{"formula": "Ge", "sg": "Fd-3m", "case": "Co on Ge's site at the perfect screw dislocation, Burgers vector 1/2⟨110⟩, line along ⟨110⟩, core structure: glide set, reconstructed with a double period, one defect per 16.1 Å of line", "xc": "HSE06 on r2SCAN geometries", "remark": "the same calculation in r2SCAN missed its lab check in Si; an electronic state is unsure", "Eb to the dislocation (Eb > 0 attractive), EF − E_VBM = 0.17 eV [eV]": 0.93, "Eb to the dislocation (Eb > 0 attractive), EF − E_VBM = 0.42 eV [eV]": 0.73}
{"formula": "amorphous In-Ga-Zn-O (In:Ga:Zn = 3:2:1)", "case": "O atom (bonded to 3 In at 2.01 to 2.11 Å), pristine, quenched model 4", "xc": "HSE06 on r2SCAN geometries", "remark": "such values missed their lab check; a learned potential made the glass", "¹⁷O quadrupolar coupling constant C_Q [MHz]": 4.69}
{"formula": "hydroxylated wurtzite ZnO(0001), with 5.6 bridging OH per nm²", "case": "surface O atom (bonded to H and Zn; accepting 2 H bonds from O; 0.6 Å above the adsorbate-free surface's top heavy atom) beside intact adsorbed H2O, coverage 0.92 per nm²", "xc": "r2SCAN ΔSCF on r2SCAN+rVV10 geometries", "remark": "the slab has an unscreened polarization field; a bond of the surface opens", "ΔBE_final(O 1s) vs. substrate peak [eV]": 1.35}
{"formula": "La/H co-substituted polar orthorhombic HfO2, La at 6.25% of the cation sublattice and H at 3.12% of the anion sublattice", "case": "0 GPa, Hf30La2O62H2 quasirandom supercell, single configuration", "xc": "DFT (PBEsol)", "remark": "not checked against measurements", "cell length a [Å]": 5.252, "b-axis length [Å]": 5.048, "lattice parameter c [Å]": 5.079}